{"formula": "BiIn2GaO6", "sg": "R3", "xc": "DFT (r2SCAN)", "θD^el [K]": 390.7}
{"formula": "Au3TaS2Te2", "sg": "Cmm2", "case": "biaxially strained by -1.6% in the (010) plane", "xc": "SCAN", "average electron effective mass [m_e]": 0.24}
{"formula": "Sn3Si3C4Ge2", "sg": "Cm", "xc": "PET-OMAD-S (machine-learned potential)", "V/N [Å3/atom]": 16.0}
{"formula": "PbMg2SSe2", "sg": "P-3m1", "xc": "revPBE", "hole effective mass mh* harmonically averaged over directions [m_e]": 0.363}
{"formula": "SnSiGe2", "sg": "P63mc", "case": "biaxially strained by +1.6% in the (0001) plane", "xc": "MACE-MPA-0 (machine-learned potential)", "V/N [Å3/atom]": 26.2}
{"formula": "GeSi7", "sg": "P-4m2", "case": "-2% biaxial strain in the (001) plane", "xc": "GFN1-xTB (tight binding)", "V/N [Å3/atom]": 21.8}
{"formula": "Sr3ZrHfTiO9", "sg": "Amm2", "case": "under 10 GPa", "xc": "DFT (LDA)", "unit cell dimension a [angstrom]": 3.941, "b lattice parameter [angstrom]": 5.574, "lattice parameter c [angstrom]": 16.82, "ρ_calc [g/cm3]": 6.510, "mean distance to the closest neighbouring atom [angstrom]": 2.072, "shortest Zr–neighbor distance in the first coordination shell [angstrom]": 1.987}
{"formula": "GeZrTi2O8", "sg": "I-4m2", "xc": "SevenNet-0 (machine-learned potential)", "formation energy from the elements [eV per atom]": -2.52}
{"formula": "Nb3VO8", "sg": "Cmmm", "xc": "optB88-vdW", "remark": "not the ground state; doubtful: it includes the strain energy of another functional's geometry", "formation energy from the elements [eV per atom]": -2.86}
{"formula": "HfZr3Se8", "sg": "P-3m1", "case": "+0.5% biaxial strain in the (0001) plane", "xc": "HSEsol", "theoretical bandgap energy [eV]": 0.62}
{"formula": "NiCu2Ru", "sg": "P4/mmm", "xc": "DFT (PBE)", "softest optical mode frequency at q = 0 (negative if unstable) [cm⁻¹]": 149.7}
{"formula": "RbZn4As3", "sg": "P4/mmm", "xc": "DFT (PBE)", "remark": "without LO-TO splitting", "top zone-centre optical mode [cm⁻¹]": 217}
{"formula": "HfVN2", "sg": "P4/mmm", "xc": "PW91", "D(E) averaged from about 0.2 eV below to about 0.2 eV above EF [states/eV per atom]": 0.671, "average band velocity magnitude at EF [10⁵ m/s]": 3.856, "spin polarization near EF [%]": 50.09, "maximum site-projected spin moment [μB]": 1.350}
{"formula": "AlB3N4", "sg": "Imm2", "case": "under 4.5 GPa", "xc": "r²SCAN+D3(BJ)", "remark": "doubtful", "hole effective mass mh* harmonically averaged over directions [m_e]": 1.140}
{"formula": "Rb2FeP2O7", "sg": "P-421m", "xc": "PBE+U", "unit cell dimension a [angstrom]": 8.261, "lattice parameter c [angstrom]": 5.949}
{"formula": "Al2Cu", "sg": "I4/mcm", "case": "under 9 GPa", "xc": "DFT (LDA)", "D(E) averaged from about 0.2 eV below to about 0.2 eV above EF [states/eV per atom]": 0.319}